Calculated properties

Formula & System & Theory & Remark & Result \\
\hline
antipolar orthorhombic (Pbca) HfO2 with Ti on 6.25% of the cation sites & clamped to the polar phase's (001) plane at -3% biaxial strain, in its own lowest orientation, one quasi-random Hf30Ti2O64 cell & r²SCAN+rVV10 & not checked against measurements & energy relative to the polar Pca21 film -93.4 meV per formula unit \\
amorphous InGaZnO4 of low density (5.53 g/cm³) & Zn atom (bonded to 4 O; 3.47 Å from the defect) at interstitial H (charge +1; as a hydroxyl; nearest metals Zn at 2.3 Å, Ga at 2.4 Å, Zn at 2.8 Å, Zn at 2.9 Å and Zn at 3.1 Å) & LAK on r²SCAN geometries & such values missed their lab check; a learned potential made the glass & quadrupole coupling C_Q of ⁶⁷Zn -18.5 MHz \\
gas-phase dissociative electron attachment e⁻ + SiH2(iPr) → SiH2 + iPr⁻ & - & B2GP-PLYP-D3(BJ)//ωB97X-D3(BJ) & not checked against measurements & thermochemical threshold energy at 0 K 2.81 eV \\
single Mo adatom on the Ru_0.75Al_0.25 top layer of Ru(0001) & - & r²SCAN+rVV10 & this method missed its lab check on metal adatoms; the slab's magnetism may be an artefact; the added element's arrangement is assumed & adsorption energy from the free atom (negative if bound) -4.998 eV \\
Rh(111) (clean surface) & surface Rh atom (bonded to 9 Rh, and to Cl of the adsorbate; level with the adsorbate-free surface's top heavy atom; one of 5 alike) beside reacted SiCl4 (split into Cl3Si (on Rh) and Cl (on Rh)), coverage 1.01 per nm² & RPBE ΔSCF on r²SCAN+rVV10 geometries & its lab check passed, but had no case like this; other products may be lower & core-level Rh 3d5/2 binding energy (from the Fermi level, calibrated to one measured line) 306.86 eV; core-level Rh 3d5/2 binding-energy shift (relative to the substrate's own line) -0.36 eV \\
hexagonal La₂O₃ & La vacancy (VLa), net spin 0 μB at charge -1 and 1 μB at charge -2, in a metastable form at charge -2 & r²SCAN + one-dimensional multiphonon theory with HSE06 coupling & one charge is never the lowest (negative U); the carrier changes its orbital on the way; one vibration describes it poorly; from an extrapolated curve; such values missed their lab check badly, and real capture can be far faster & direct multiphonon capture cross-section at 300 K (electron capture at charge -1) 1.8e-16 cm² \\
bare amorphous Al2O3 & reaction Al(OCH3)3* + 3 H* (on O) → Al vacancy holding 3 H + Al(OCH3)3(g) at a top Al atom (originally bonded to 3 O), 1.11 nm² cell & r²SCAN+rVV10 & not checked against measurements; one patch of a glass that a learned potential made & desorption energy of the etch product 4.32 eV \\
HfI₄ adsorbed on the clean Co(0001) surface & coverage 1.19 per nm², intact & r²SCAN+rVV10 & - & deformation energy of the surface 0.25 eV; deformation energy of the adsorbate 3.41 eV; interaction energy of the deformed adsorbate and surface -7.91 eV; nonlocal dispersion term of the adsorption energy -1.26 eV; zero-point energy change on adsorption 0.00 eV; highest harmonic wavenumber of the adsorbate 124 cm-1 \\
clean (10-10) surface of AlN & surface Al atom (bonded to 3 N, and to Cl of the adsorbate; level with the adsorbate-free surface's top heavy atom; Al-N 1.84 to 1.92 Å, Al-adsorbate Cl 2.28 Å; one of 2 alike) beside intact adsorbed ZrCl4, coverage 1.08 per nm² & PBEsol ΔSCF on r²SCAN+rVV10 geometries & its lab check passed, but had no case like this; its calibration, in a metal, may not carry over & core-level Al 2p3/2 binding energy (from the vacuum level of the adsorbate-free surface, calibrated to one measured line) 78.63 eV \\
OH-covered monoclinic HfO₂(-111) (2.3 terminal OH nm⁻², 2.3 bridging OH nm⁻², 2.3 H₂O nm⁻²) & band of the O-H stretch of OH bonded to Hf (3 modes per cell), 1.3 nm² cell & PBEsol & - & mean length of the stretching bonds 0.973 Å \\
the aqueous cleavage of the Si-F bond of Si(OH)2F-F by acid hydrolysis with H3O⁺ & 3 further explicit waters, etchant at 1 mol/L, associative path & ωB97M-V/C-PCM//B3LYP-D4 & this method missed its lab check; probably too high, as the hydronium must stay beside the bond & Gibbs energy of the reactant complex relative to the separated reactants (25 °C) 39.9 kJ/mol; Gibbs energy of the first transition state relative to the separated reactants (Si-O forms, 25 °C) 66.1 kJ/mol; Gibbs energy of the first intermediate relative to the separated reactants (adduct, 25 °C) 57.9 kJ/mol; Gibbs energy of the second transition state relative to the separated reactants (2 H transfers, 25 °C) 115.5 kJ/mol; Gibbs energy of the second intermediate relative to the separated reactants (adduct, 25 °C) 76.5 kJ/mol; Gibbs energy of the third transition state relative to the separated reactants (Si-F breaks and H transfer, 25 °C) 101.1 kJ/mol \\
aqueous oxidation of the Si-H bond of Si-H on the dimer of a nine-atom cage cut from Si(100) and capped with H (a cluster model of silicon) by H2O2 & 3 further explicit waters, etchant at 1 mol/L, multistep oxidation & ωB97M-V/SMD//B3LYP-D4 & this method missed its lab check; the change with temperature is unreliable & Gibbs energy barrier at 80 °C (largest rise from the reactants or any minimum reached first) 149.3 kJ/mol; log10 of the Eyring rate per bond in s⁻¹ (80 °C, 1 mol/L of etchant) -9.2 \\
gaseous Zn2(C5Me5)2 & from the crystal with space group P-1, 2 formula units per primitive cell & rev-vdW-DF2 & - & dipole moment 0.00 D; mean Zn-C bond length 2.271 Å; mean Zn-Zn bond length 2.271 Å \\
BO_ads → B_ads + O_ads on RuAl(100), Al-terminated & - & optB88-vdW//rev-vdW-DF2 & the same calculation in rev-vdW-DF2 missed its lab check & activation barrier from the adsorbed reactant 1.84 eV \\
the aqueous cleavage of the Si-N bond of SiF3-NHSiH3 (a cluster model of silicon nitride) by HF with HCl & 3 further explicit waters, etchant at 1 mol/L, its parts already together, associative path & r²SCAN-D4/SMD//B3LYP-D4 & this method missed its lab check; ωB97M-V's Si-N barriers are far below those from measured etch rates & Gibbs energy barrier at 25 °C (largest rise from the reactants or any minimum reached first) 58.8 kJ/mol; log10 of the Eyring rate per bond in s⁻¹ (25 °C, 1 mol/L of preassociated etchant) 2.5 \\
interstitial O in amorphous In-Ga-Zn oxide (In:Ga:Zn = 3:1:1) & at a site where it rests at charge 0 as a peroxide ion, with O bonded to Zn at 1.96 Å, In at 2.22 Å, In at 2.26 Å, and O bonded to Ga at 2.03 Å, Zn at 2.05 Å, In at 2.59 Å, Fermi level at the conduction band minimum, against ½O2 & DD-PBE0 & a learned potential made the glass; not checked against measurements, and a related check on crystals missed; a single hole may be bound too weakly; one site in one model; a lower form of another sort isn't counted & formation energy (charge -1) 0.07 eV \\
gas-phase dissociation AlH(tBu) → AlH + tBu & - & r²SCAN-D4//ωB97X-D3(BJ) & not checked against measurements & bond dissociation energy at 0 K 1.47 eV \\
elementary step NH₃(ads) + F(ads) → NH₂(ads) + HF(ads) on the Al-terminated (110) surface of Al₃Ti & - & rev-vdW-DF2 & not checked against measurements & reaction energy (each species adsorbed separately) 1.01 eV \\
transfer of one I atom from adsorbed cyclo[CH(SiI₂)CHCHCHCH] to the surface, giving cyclo[CH(SiI)CHCHCHCH]*, on the silicon-terminated (10-12) facet of NbSi₂ & - & harmonic transition-state theory on RPBE//rev-vdW-DF2 & a bond is so stretched that an adsorbate may be little more than its pieces & log10 of the forward rate constant in s⁻¹ (200 °C) 11.3; log10 of the forward rate constant in s⁻¹ (300 °C) 11.4; log10 of the forward rate constant in s⁻¹ (400 °C) 11.5 \\
supported Mo_5 cluster on bare ZrN(100) & lowest form found, unreacted with the surface & RPBE & the same calculation in r2SCAN+rVV10 missed its lab check; the program warned about an electronic state & binding energy per atom against isolated adatoms (positive if bound) 1.51 eV; energy to detach one atom as an isolated adatom 1.79 eV; energy per atom relative to the bulk metal 1.73 eV; binding energy per atom against free atoms (positive if bound) 3.92 eV; energy to split into adsorbed clusters of 3 and 2 atoms 2.76 eV \\
OH- and H-passivated Si(100)-2×1 (one of each per dimer, OH lining one side of the row and H the other) & surface O atom (bonded to H and Si, and to Al of the adsorbate; donating an H bond to O; level with the adsorbate-free surface's top heavy atom) beside intact adsorbed AlHMe2, coverage 0.85 per nm² & r²SCAN ΔSCF on r²SCAN+rVV10 geometries & its lab check passed, but had no case like this & core-level O 1s binding energy (from the vacuum level of the adsorbate-free surface, calibrated to one measured line) 537.52 eV \\
gas-phase ion-pair formation e⁻ + MoO2(NMe2)2 → MoO(NMe2)2⁺ + O⁻ + e⁻ & - & B2GP-PLYP-D3(BJ)//ωB97X-D3(BJ) & not checked against measurements & thermochemical threshold energy at 0 K 11.65 eV \\
gaseous NbCl5(PH3)⁻ & doublet, anion of: pentachloro(phosphine)niobium & ωB97X-D3(BJ) & - & highest Hirshfeld spin population on one Cl atom 0.07; Hirshfeld spin population on the phosphine ligand 0.03 \\
the gas-phase dissociative electron attachment e⁻ + AsEt → As + C2H5⁻ & - & B2GP-PLYP-D3(BJ)//ωB97X-D3(BJ) & not checked against measurements & thermochemical threshold energy at 0 K 2.54 eV \\